a MgIn/Si(111) stack was studied in r2SCAN with HSE06 band edges (remark: this method failed its lab check), where its electron injection barrier equals 0.64 eV and its hole injection barrier equals 0.48 eV.

Within r2SCAN with HSE06 band edges, a NbCr$_2$/c-BN(110) stack (remark: this method failed its lab check) is found to have an electron injection barrier of 2.81 eV and a hole injection barrier of 2.97 eV.

Within r2SCAN+rVV10 with HSE06 band edges, the Os(0001)–LaInO$_3$(100) interface is found to have an electron injection barrier of 1.80 eV.

the Co(0001)–zinc blende-structured SiC(110) interface was studied in r2SCAN+rVV10 with HSE06 band edges, where its electron injection barrier equals 0.47 eV. Measurements on Co on SiC (6H) find a Schottky barrier for electrons of 1.39 eV (300 K value of linear temperature fit, C-V).

Within r2SCAN with HSE06 band edges, an YTe/InGaAs$_2$(001) stack (remark: this method failed its lab check) is found to have an electron injection barrier of -0.44 eV and a hole injection barrier of 0.96 eV.

Within r2SCAN with HSE06 band edges, a Ca/AlN(0001) stack (remark: this method failed its lab check) is found to have an electron injection barrier of 2.46 eV and a hole injection barrier of 3.15 eV.

Within r2SCAN+rVV10 with HSE06 band edges, a ZrPtGe(001) contact on Cu$_3$PSe$_4$(010) (remark: this method failed a lab check: a barrier's change between two metals on one substrate) is found to have an electron injection barrier of 0.49 eV and a hole injection barrier of 0.58 eV.

Within r2SCAN with HSE06 band edges, a Hf$_2$Si/Si(110) stack, with segregated P (remark: this method failed its lab check) is found to have an electron injection barrier of 0.34 eV and a hole injection barrier of 0.77 eV.

P-3m1 Ag2F(01-11) on I4/mcm CsN3(112) was studied in r2SCAN+rVV10 with HSE06 band edges (remark: this method failed a lab check: a barrier's change between two metals on one substrate), where its electron injection barrier equals 3.22 eV and its hole injection barrier equals 2.18 eV.

a Cu$_2$SnTe$_3$(010) contact on GeS(100) was studied in r2SCAN+rVV10 with HSE06 band edges (remark: this method failed a lab check: a barrier's change between two metals on one substrate), where its electron injection barrier equals 0.94 eV and its hole injection barrier equals 0.75 eV.

Within r2SCAN with HSE06 band edges, a CoSi$_2$/InGaP$_2$(001) stack (remark: this method failed a lab check: a barrier's change between two contacts on one III–V crystal; this method failed a lab check: a barrier's change between two nitrides or other such compounds on Si or Ge) is found to have an electron injection barrier of 0.95 eV and a hole injection barrier of 0.78 eV.

ErPt2 on GaN(0001) was studied in r2SCAN with HSE06 band edges (remark: this method failed its lab check; 4f levels left out), where its electron injection barrier equals 1.38 eV and its hole injection barrier equals 1.77 eV.

Within r2SCAN with HSE06 band edges, a TaSi$_2$/InGaAs$_2$(110) stack (remark: this method failed a lab check: a barrier's change between two contacts on one III–V crystal; this method failed a lab check: a barrier's change between two nitrides or other such compounds on Si or Ge) is found to have an electron injection barrier of -0.14 eV and a hole injection barrier of 0.66 eV.

Within r2SCAN with HSE06 band edges, a TiNi/6H-SiC(000$\bar{1}$) stack (remark: this method failed its lab check) is found to have an electron injection barrier of 0.73 eV and a hole injection barrier of 2.18 eV.

Within r2SCAN with HSE06 band edges, Nb3Sb on diamond(001) (remark: this method failed its lab check) is found to have an electron injection barrier of 3.81 eV and a hole injection barrier of 1.49 eV.

Within r2SCAN with HSE06 band edges, Ag3In on Si(111) (remark: this method failed its lab check) is found to have an electron injection barrier of 0.76 eV and a hole injection barrier of 0.36 eV.

Within r2SCAN+rVV10 with HSE06 band edges, monolayer MoTe2 on Ti2CCl2 (remark: this method failed a lab check: a barrier's change between two contacts, against spectra) is found to have an electron injection barrier of 0.845 eV and a hole injection barrier of 0.531 eV.

Within r2SCAN+rVV10 with HSE06 band edges, the single-layer MoSSe (Se side down)/Co(0001) interface (remark: this method failed a lab check: a barrier's change between two contacts, against spectra) is found to have an electron injection barrier of 0.813 eV and a hole injection barrier of 1.134 eV.

Within r2SCAN with HSE06 band edges, a W$_5$Si$_3$/Ge(110) stack is found to have an electron injection barrier of 0.60 eV and a hole injection barrier of 0.06 eV.

the single-layer ZrNCl/Ag(110) interface was studied in r2SCAN+rVV10 with HSE06 band edges (remark: this method failed a lab check: a barrier's change between two contacts, against spectra), where its electron injection barrier equals 0.096 eV and its hole injection barrier equals 2.785 eV.

a Rh/GaAs(100) stack was studied in r2SCAN with HSE06 band edges (remark: this method failed a lab check: a barrier's change between two contacts on one III–V crystal; this method failed a lab check: a barrier's change between two nitrides or other such compounds on Si or Ge), where its electron injection barrier equals 0.69 eV and its hole injection barrier equals 0.54 eV. When Rh on GaAs is measured, the Schottky barrier for electrons is 0.9 eV (300 K, n-type, highest reported value).

a Ti$_5$Si$_3$/Si(100) stack, with segregated Bi was studied in r2SCAN with HSE06 band edges (remark: this method failed its lab check), where its electron injection barrier equals 0.37 eV and its hole injection barrier equals 0.75 eV.

a TiN(100) contact on BaMgF$_4$(010) was studied in r2SCAN+rVV10 with HSE06 band edges (remark: this method failed a lab check: a barrier's change between two metals on one substrate), where its electron injection barrier equals 1.35 eV and its hole injection barrier equals 8.11 eV.

a ZrH$_2$(101) contact on KMgF$_3$(100) was studied in r2SCAN+rVV10 with HSE06 band edges (remark: this method failed a lab check: a barrier's change between two metals on one substrate), where its electron injection barrier equals 3.18 eV and its hole injection barrier equals 6.62 eV.